Simulation summary

Q: What does transition-state theory on rev-vdW-DF2//r2SCAN+rVV10 (no better than guessing on published processes) give for the initial uptake of tricarbonyl(cycloheptatriene)molybdenum with no inhibitor on bare Mo(110) versus hydroxylated monoclinic ZrO2(-111), with 4.5 bridging OH per nm² (precursor at 10 Pa) (remark: this method missed its lab check on sticking probabilities; first steps on ideal surfaces, not a film's selectivity; the limits are for a further step that takes 1 s or no time; this approach missed its lab check on selectivity; uptake on Mo(110) may be too high)?
A: The lower limit of log_10[R_uptake(Mo(110))/R_uptake(ZrO2)] at 150 °C is 3.8, the lower limit of log_10[R_uptake(Mo(110))/R_uptake(ZrO2)] at 250 °C is 4.3, the lower limit of log_10[R_uptake(Mo(110))/R_uptake(ZrO2)] at 350 °C is 4.6, the upper limit of the common logarithm of the uptake rate on Mo(110) divided by that on ZrO2, 150 °C is 14.0, the upper limit of the common logarithm of the uptake rate on Mo(110) divided by that on ZrO2, 250 °C is 14.9 and the upper limit of the common logarithm of the uptake rate on Mo(110) divided by that on ZrO2, 350 °C is 15.3.